Calculated properties

Within DFT-PBEsol, a lead-on-silicon substitution (site 4 of 6) in Sn₂Ge₂Si₃ [Cm, no. 8] (1-in-18 replacement) (remark: doubtful: it relaxed to a cell whose proportions differ from the given one's by over 8%) is found to have a substitution energy of 0.5 eV.
Within GW (G₀W₀@PBE), InAl3P4 [Pmm2] is found to have a calculated VBM–CBM gap of 2.2 eV.
Within MS0, a neutral missing indium atom (site 7 of 7) in In₇GaP₆As₂ [Pm, no. 6] (32-atom cell, μ_i = μ_i(pure element)) (remark: doubtful: it includes the strain energy of another functional's geometry) is found to have a defect formation energy of 3.9 eV.
A neutral missing francium atom in FrCuCl₃ [C2/c, no. 15] (30-atom supercell) was studied in PBEsol+SOC (remark: doubtful: the moment doesn't fit the electron count, so bands are partly filled on this k-mesh), where its net spin magnetic moment per cell equals 6.832 μB, its highest spin moment of any atom equals 0.582 μB and its largest orbital moment magnitude on any atom equals 0.059 μB.
A silicon-on-indium substitution (site 2 of 4) in In₄GaAlSb₆ [C2, no. 5] (1-in-12 replacement) was studied in DFT-r2SCAN, where its average DOS within approximately ±0.4 eV of the Fermi level equals 0.386 states/eV per atom.
Within r²SCAN+rVV10, a manganese-on-iridium substitution in Mg₆IrBi₂ [P31m, no. 157] (1-in-6 replacement) is found to have an average DOS within approximately ±0.4 eV of the Fermi level of 0.295 states/eV per atom, a spin polarization ratio near the Fermi energy of -5.83 % and a highest spin moment of any atom of 4.020 μB.
the Ca₂PtP(010) surface [Amm2, no. 38] (4.3 Å thick film) was studied in DFT-r2SCAN, where its work function Φ equals 2.1 eV.
Within DFT-PBEsol, Rh2O3 [Pbcn] is found to have a cell volume per atom of 10 Å³ per atom.
Within r²SCAN+rVV10, Cs2CrHg2Br4 [I4/mmm] is found to have a highest spin moment of any atom of 3.603 μB.
Within PET-MAD-S 1.6 (machine-learned potential), MgIrP [P2₁/c, no. 14] is found to have a min. optical phonon freq. at Γ (imag. as negative) of 91.53 1/cm.
Within DFT (LDA), the Y₂NiZn(110) surface [P4/mmm, no. 123] (4.8 Å thick film) is found to have a work function Φ of 3.4 eV.
Within DFT-PBEsol, NiWP₂ [P6₃/mmc, no. 194] is found to have a cell volume per atom of 13 Å³ per atom.
SnZnO₂ [Pm, no. 6] was studied in HSE03, where its calculated min. direct gap equals 2.032 eV.
Cd₄Hg₃S₆Se [Cm, no. 8] was studied in r²SCAN+D3(BJ), where its E_form equals -0.6 eV per atom.
A neutral As vacancy in InGaAsSb [P2221] (32-atom cell, from the pure elements) was studied in DFT-HSE06 (remark: doubtful: it includes the strain energy of another functional's geometry), where its defect formation energy equals 2.9 eV.
Within DFT-r2SCAN, the Cr₂Al₃(001) surface [P4₁32, no. 213] (6.5 Å thick film) (remark: doubtful) is found to have a total magnetic moment per atom of 0.0 μB/atom.
Z phase (TaCrN) was studied in PET-OMat-S (machine-learned potential), where its cell volume per atom equals 11 Å³ per atom.
Neutral bismuth on the indium site (site 3 of 3) in BiIn₃Sb₂Te₉ [P1, no. 1] (30-atom supercell) was studied in HSE06+D3(BJ), where its calculated widest band gap in the vicinity of the Fermi level equals 0.347 eV and its calculated highest occupied to lowest unoccupied eigenvalue gap equals 0.347 eV.
Within r²SCAN+D3(BJ), a phosphorus-on-sulfur substitution in GaSF [Pnnm, no. 58] (1-in-8 replacement) is found to have a net spin magnetic moment per cell of 1 μB and a highest spin moment of any atom of 0.501 μB.
Within DFT-HSE06, the Zr₄N(110) surface [Cmce, no. 64] (8.4 Å thick film) is found to have a work function Φ of 2.9 eV.
Within r²SCAN+D3(BJ), YTa₇Se₄ [Imm2, no. 44] (distant pair) is found to have a shortest Y–Y distance of 4.874 Å.
Within HSE12, CaB₂C₂ [I4/mcm, no. 140] is found to have a calculated min. direct gap of 1.959 eV.
Within DFT-PBEsol, the (100) surface of CuZn2Al [Pmmn] (8.6 Å film) is found to have a surface energy σ of 0.9 J m-2.
rock-salt TiN [Fm-3m] was studied in WC, where its average DOS within approximately ±0.4 eV of the Fermi level equals 0.415 states/eV per atom.